1H-WS2 monolayer (free-standing) with two nearest-possible S vacancies on opposite faces, plus one B atom was studied in HSE06-D3(BJ) on r2SCAN+rVV10 geometries (remark: r2SCAN+rVV10 missed the one such barrier measured; bonds of the sheet break open; partly strain, at r2SCAN+rVV10's lattice constant), where its TS energy for crossing the sheet (free-atom reference) equals -4.95 eV and its ΔETS (permeation, pristine-sheet adatom reference) equals -2.80 eV.
one F atom on free-standing graphene with a Stone-Thrower-Wales defect was studied in HSE06-D3(BJ) on r2SCAN+rVV10 geometries (remark: r2SCAN+rVV10 missed the one such barrier measured; bonds of the sheet break open; partly strain, at r2SCAN+rVV10's lattice constant), where its TS energy for crossing the sheet (free-atom reference) equals 3.42 eV, its energy at the penetration saddle point, ½ F2 reference equals 4.18 eV and its ΔETS (permeation, pristine-sheet adatom reference) equals 4.66 eV.
Within RPBE-D3(0) on r2SCAN+rVV10 geometries, 1H-MoS2 monolayer (free-standing) with two nearest-possible S vacancies on opposite faces, plus one Br atom (remark: r2SCAN+rVV10 missed the one such barrier measured; bonds of the sheet break open; new bonds form within the sheet; partly strain, at r2SCAN+rVV10's lattice constant) is found to have a TS energy for crossing the sheet (free-atom reference) of 1.35 eV, an energy at the penetration saddle point, ½ Br2 reference of 2.47 eV and a ΔETS (permeation, pristine-sheet adatom reference) of 2.07 eV.
one sulfur atom on suspended defect-free monolayer 1H-MoS2 was studied in HSE06-D3(BJ) on r2SCAN+rVV10 geometries (remark: r2SCAN+rVV10 missed the one such barrier measured; bonds of the sheet break open; the guest pulls one of the sheet's atoms from its place; changing places with one of the sheet's atoms may be far easier; partly strain, at r2SCAN+rVV10's lattice constant), where its TS energy for crossing the sheet (free-atom reference) equals 3.54 eV.
Within rev-vdW-DF2 on r2SCAN+rVV10 geometries, one Ca atom on unsupported 1T-PtSe2 monolayer with one missing Pt atom (remark: the same calculation in r2SCAN+rVV10 missed its lab check; the atom pulls one of the sheet's from its place) is found to have an ETS − E_free atom for penetration through the sheet of -3.14 eV and an energy at the through-sheet saddle point with respect to an adatom on the defect-free sheet of -0.71 eV.